Computed values

Compound, Symmetry, Functional, Remark, Magnetic moment per atom [Bohr magnetons per atom]
La₂Pd₂S₅, Cmcm, r2SCAN+rVV10, -, 0.00
La₂MgNiO₅, I4/mmm, r2SCAN+U, -, 0.00
GdIn₃O₆, Pca2₁, DFT (r2SCAN), the magnetic order is undecided, 0.00
Cu₄Fe₂O₅, C2, r2SCAN+U, -, 0.00